{"compound": "Rb3SrIO6", "space_group": "R-3c, rhombohedral", "method": "r2SCAN meta-GGA", "pressure coefficient of the mean refractive index [10⁻³ per GPa]": 10.36, "maximum stress-optic constant C [per TPa]": 1.48, "maximum acousto-optic figure of merit M2 for longitudinal waves [10⁻¹⁵ s³/kg]": 3.98, "maximum n⁷p²/(ρv) for Brillouin scattering [10⁻⁹ m² s/kg]": 86.3}